Calculated properties

According to transition-state theory on rev-vdW-DF2//r2SCAN+rVV10, MoO2Cl2 adsorbed on a full inhibitor layer of trimethoxy(phenyl)silane (bound by SiPh(OMe)3 + H* → SiC8H11O2* + CH4O; 2.1 per nm²) on a-SiO2 (4.1 OH/nm²) (1.45 nm² cell, gas at 10 Pa) (remark: not checked against measurements; one patch of a glass that a learned potential made; the slab has a lower form; with estimated vibrations) has a log10 of the equilibrium fractional coverage of the molecular (non-dissociated) precursor state at 400 °C, ignoring its reactions of -10.9.